reaction Ru(Me-amd)2(CO)2* → Ru(Me-amd)(CO)2* + Me-amd* on Ru(10-15) precovered with 10.6 B per nm², 1.69 nm² cell, Me-amd: N,N'-dimethylacetamidinate by optB88-vdW//rev-vdW-DF2 (remark: the same calculation in rev-vdW-DF2 missed its lab check on clean surfaces' barriers; the surface itself rearranges; the search may have missed a lower arrangement of the layer; only an estimate, as no saddle converged; it binds differently on the clean surface) -> ΔΔE_TS (covered − clean, each vs. gas phase) 2.33 eV